First-principles data

When AgSnTe3 (C2/m, #12) is calculated with r²SCAN+rVV10, the electrons per atom (filled shells, Ag 4d) is 9.9, the band centre from the Fermi level (filled shells, Ag 4d) is -4.25 eV, the electrons per atom (filled shells, Sn 5s) is 1.7, the band centre from the Fermi level (filled shells, Sn 5s) is -6.89 eV, the electrons per atom (filled shells, Sn 5p) is 2.2 and the electrons per atom (filled shells, Te 5s) is 1.9.

When BaLa2MgRu (P4/mmm) is calculated with r²SCAN, the electrons per atom (filled shells, Ba 5p) is 5.9, the band centre from the Fermi level (filled shells, Ba 5p) is -14.41 eV, the electrons per atom (filled shells, La 5d) is 2.5, the band centre from the Fermi level (filled shells, La 5d) is -1.58 eV, the electrons per atom (filled shells, La 4f) is 0.2 and the band centre from the Fermi level (filled shells, La 4f) is -1.42 eV.

When AsCa2OSbSr2 (I4mm, #107) is calculated with r²SCAN+rVV10, the electrons per atom (filled shells, As 4p) is 5.0, the band centre from the valence band top (filled shells, As 4p) is -1.23 eV, the electrons per atom (filled shells, O 2p) is 5.4 and the band centre from the valence band top (filled shells, O 2p) is -3.45 eV.

We ran r²SCAN on Sc4Pb2N (I4/mmm) and found that its electrons per atom (filled shells, N 2p) is 4.2 and its band centre from the Fermi level (filled shells, N 2p) is -4.74 eV.

When Ag4La2Zn5 (Fmmm, #69) is calculated with r²SCAN, the electrons per atom (filled shells, La 5d) is 2.7, the band centre from the Fermi level (filled shells, La 5d) is -2.05 eV, the electrons per atom (filled shells, La 4f) is 0.2, the band centre from the Fermi level (filled shells, La 4f) is -1.86 eV, the electrons per atom (filled shells, Ag 4d) is 9.8 and the band centre from the Fermi level (filled shells, Ag 4d) is -5.31 eV.

We ran r²SCAN+U+rVV10 on Cl5CoCuK (C2/c, #15) and found that its electrons per atom (filled shells, Cl 3p) is 5.6 and its band centre from the valence band top (filled shells, Cl 3p) is -2.22 eV.

When Br2Cu3F6Ge (C2/m, #12) is calculated with r²SCAN+U, the electrons per atom (filled shells, Cu 3d) is 9.7, the band centre from the Fermi level (filled shells, Cu 3d) is -2.24 eV, the electrons per atom (filled shells, Ge 4s) is 0.5, the band centre from the Fermi level (filled shells, Ge 4s) is -9.72 eV, the electrons per atom (filled shells, Ge 4p) is 0.7 and the band centre from the Fermi level (filled shells, Ge 4p) is -6.90 eV.

We ran r²SCAN+rVV10 on CuGa3K2Se6 (C2/c, #15) and found that its electrons per atom (filled shells, K 3p) is 6.0, its band centre from the valence band top (filled shells, K 3p) is -13.94 eV, its electrons per atom (filled shells, Cu 3d) is 9.8, its band centre from the valence band top (filled shells, Cu 3d) is -1.19 eV, its electrons per atom (filled shells, Ga 4s) is 1.0 and its band centre from the valence band top (filled shells, Ga 4s) is -7.41 eV.

We ran r²SCAN on Al3La2SnZn4 (P-4m2, #115) and found that its electrons per atom (filled shells, Al 3p) is 2.7, its band centre from the Fermi level (filled shells, Al 3p) is -2.71 eV, its electrons per atom (filled shells, Sn 5s) is 1.4, its band centre from the Fermi level (filled shells, Sn 5s) is -7.94 eV, its electrons per atom (filled shells, Sn 5p) is 3.1 and its band centre from the Fermi level (filled shells, Sn 5p) is -3.49 eV.

When Hf6Ir5Rh (C2/m, #12) is calculated with r²SCAN, the electrons per atom (filled shells, Hf 5d) is 2.9, the band centre from the Fermi level (filled shells, Hf 5d) is -3.04 eV, the electrons per atom (filled shells, Rh 4d) is 8.3, the band centre from the Fermi level (filled shells, Rh 4d) is -2.77 eV, the electrons per atom (filled shells, Ir 5d) is 8.0 and the band centre from the Fermi level (filled shells, Ir 5d) is -3.26 eV.

We ran r²SCAN on Sc2Cu3Ga4 (Cmce) and found that its electrons per atom (filled shells, Ga 4p) is 2.6 and its band centre from the Fermi level (filled shells, Ga 4p) is -3.28 eV.

We ran r²SCAN+U on FLi2NiO4P (Pnma, #62) and found that its electrons per atom (filled shells, Ni 3d) is 8.2, its band centre from the valence band top (filled shells, Ni 3d) is -2.41 eV, its electrons per atom (filled shells, P 3p) is 1.1, its band centre from the valence band top (filled shells, P 3p) is -5.48 eV, its electrons per atom (filled shells, O 2p) is 5.1 and its band centre from the valence band top (filled shells, O 2p) is -3.23 eV.

When Pt2SnSb (P-6m2) is calculated with r²SCAN, the electrons per atom (filled shells, Pt 5d) is 9.0, the band centre from the Fermi level (filled shells, Pt 5d) is -3.91 eV, the electrons per atom (filled shells, Sn 5s) is 1.5, the band centre from the Fermi level (filled shells, Sn 5s) is -7.89 eV, the electrons per atom (filled shells, Sn 5p) is 2.5 and the band centre from the Fermi level (filled shells, Sn 5p) is -3.97 eV.

We ran r²SCAN on AlCa2Ga3Ir4 (P-4m2, #115) and found that its electrons per atom (filled shells, Al 3p) is 2.0 and its band centre from the Fermi level (filled shells, Al 3p) is -3.83 eV.

We ran r²SCAN on LaRhZn (Pnma, #62) and found that its electrons per atom (filled shells, Zn 3d) is 10 and its band centre from the Fermi level (filled shells, Zn 3d) is -7.23 eV.

We ran r²SCAN on La8Zr (I4/mmm, #139) and found that its electrons per atom (filled shells, La 5d) is 2.4, its band centre from the Fermi level (filled shells, La 5d) is -0.95 eV, its electrons per atom (filled shells, La 4f) is 0.1, its band centre from the Fermi level (filled shells, La 4f) is -0.59 eV, its electrons per atom (filled shells, Zr 4d) is 2.8 and its band centre from the Fermi level (filled shells, Zr 4d) is -0.79 eV.

When Ag6Mo2O7ClF3 (P3m1) is calculated with r²SCAN, the electrons per atom (filled shells, Ag 4d) is 9.9, the band centre from the valence band top (filled shells, Ag 4d) is -1.73 eV, the electrons per atom (filled shells, Mo 4d) is 3.4, the band centre from the valence band top (filled shells, Mo 4d) is -5.13 eV, the electrons per atom (filled shells, O 2p) is 4.8 and the band centre from the valence band top (filled shells, O 2p) is -3.72 eV.

When Mn3Ni12Sb (P4/mmm) is calculated with r²SCAN, the electrons per atom (filled shells, Mn 3d) is 5.7, the band centre from the Fermi level (filled shells, Mn 3d) is -2.59 eV, the electrons per atom (filled shells, Ni 3d) is 8.8, the band centre from the Fermi level (filled shells, Ni 3d) is -2.12 eV, the electrons per atom (filled shells, Sb 5s) is 1.6 and the band centre from the Fermi level (filled shells, Sb 5s) is -10.99 eV.

We ran r²SCAN on NiSb7Zr3 (Pnma, #62) and found that its electrons per atom (filled shells, Sb 5p) is 3.4 and its band centre from the Fermi level (filled shells, Sb 5p) is -3.20 eV.

We ran r²SCAN+U on Cu2F8KSn (P-1, #2) and found that its electrons per atom (filled shells, Sn 5p) is 0.6, its band centre from the Fermi level (filled shells, Sn 5p) is -7.60 eV, its electrons per atom (filled shells, F 2p) is 5.7 and its band centre from the Fermi level (filled shells, F 2p) is -5.81 eV.

When Nb6WFe (I4/mmm) is calculated with r²SCAN, the electrons per atom (filled shells, Nb 4d) is 4.3, the band centre from the Fermi level (filled shells, Nb 4d) is -1.89 eV, the electrons per atom (filled shells, W 5d) is 5.0, the band centre from the Fermi level (filled shells, W 5d) is -2.05 eV, the electrons per atom (filled shells, Fe 3d) is 6.7 and the band centre from the Fermi level (filled shells, Fe 3d) is -2.12 eV.

We ran r²SCAN on Ti5CrRh4 (P4/mmm) and found that its electrons per atom (filled shells, Ti 3d) is 2.8, its band centre from the Fermi level (filled shells, Ti 3d) is -2.56 eV, its electrons per atom (filled shells, Cr 3d) is 5.3, its band centre from the Fermi level (filled shells, Cr 3d) is -1.52 eV, its electrons per atom (filled shells, Rh 4d) is 8.3 and its band centre from the Fermi level (filled shells, Rh 4d) is -3.67 eV.

We ran r²SCAN+rVV10 on CsCd4As3 (R-3m) and found that its electrons per atom (filled shells, Cs 5p) is 6.0, its band centre from the Fermi level (filled shells, Cs 5p) is -9.41 eV, its electrons per atom (filled shells, Cd 4d) is 10, its band centre from the Fermi level (filled shells, Cd 4d) is -8.96 eV, its electrons per atom (filled shells, As 4s) is 1.8 and its band centre from the Fermi level (filled shells, As 4s) is -10.71 eV.

We ran r²SCAN on Ce6P17Pd6 (I-43m, #217) and found that its electrons per atom (filled shells, P 3p) is 3.5 and its band centre from the Fermi level (filled shells, P 3p) is -4.16 eV.

We ran r²SCAN on BiFO3Te (Pca2_1, #29) and found that its electrons per atom (filled shells, Bi 6s) is 1.9, its band centre from the valence band top (filled shells, Bi 6s) is -7.93 eV, its electrons per atom (filled shells, Bi 6p) is 1.2, its band centre from the valence band top (filled shells, Bi 6p) is -4.05 eV, its electrons per atom (filled shells, Te 5s) is 1.4 and its band centre from the valence band top (filled shells, Te 5s) is -7.86 eV.

When AsInOSr (P6_3mc, #186) is calculated with r²SCAN, the electrons per atom (filled shells, In 5s) is 0.9, the band centre from the valence band top (filled shells, In 5s) is -5.84 eV, the electrons per atom (filled shells, In 5p) is 1.5, the band centre from the valence band top (filled shells, In 5p) is -4.07 eV, the electrons per atom (filled shells, As 4s) is 1.6 and the band centre from the valence band top (filled shells, As 4s) is -10.17 eV.

When Er3FO10Se2Si (Pnna, #52) is calculated with r²SCAN, the electrons per atom (filled shells, Er 5d) is 1.1, the band centre from the valence band top (filled shells, Er 5d) is -3.05 eV, the electrons per atom (filled shells, Si 3p) is 0.9, the band centre from the valence band top (filled shells, Si 3p) is -3.53 eV, the electrons per atom (filled shells, Se 4p) is 2.1 and the band centre from the valence band top (filled shells, Se 4p) is -4.78 eV.

We ran r²SCAN on Y2MoRu5B2 (P4/mbm) and found that its electrons per atom (filled shells, B 2p) is 2.4 and its band centre from the Fermi level (filled shells, B 2p) is -3.69 eV.

When Ca2PtRh4Sb3 (P-4m2, #115) is calculated with r²SCAN, the electrons per atom (filled shells, Sb 5p) is 3.5 and the band centre from the Fermi level (filled shells, Sb 5p) is -4.09 eV.

When scheelite hafnium germanate is calculated with r²SCAN, the electrons per atom (filled shells, O 2p) is 5.0 and the band centre from the valence band top (filled shells, O 2p) is -2.56 eV.

We ran r²SCAN on GeTa2 (Pnma, #62) and found that its electrons per atom (filled shells, Ta 5d) is 4.1, its band centre from the Fermi level (filled shells, Ta 5d) is -2.70 eV, its electrons per atom (filled shells, Ge 4s) is 1.2, its band centre from the Fermi level (filled shells, Ge 4s) is -10.23 eV, its electrons per atom (filled shells, Ge 4p) is 3.0 and its band centre from the Fermi level (filled shells, Ge 4p) is -4.26 eV.

When AlAu6Mg2 (P4_2/mnm, #136) is calculated with r²SCAN, the electrons per atom (filled shells, Au 5d) is 9.8, the band centre from the Fermi level (filled shells, Au 5d) is -5.00 eV, the electrons per atom (filled shells, Al 3p) is 2.8 and the band centre from the Fermi level (filled shells, Al 3p) is -4.47 eV.